[PET-MAD-S 1.6 (machine-learned potential)] ZnRh2Sr in R-3m: shear modulus (Hill average) = 35.98 GPa, Young's modulus (Hill average) = 93.15 GPa, elastic constant C11 = 211.5 GPa, elastic constant C12 = 78.70 GPa, elastic constant C13 = 16.06 GPa, elastic constant C33 = 103.1 GPa
[DFT-HSE06] MnCr2 in P-3m1, (10-10) surface, 10.2 Å film: density of states within about 0.2 eV of the Fermi level = 0.651 states/eV per atom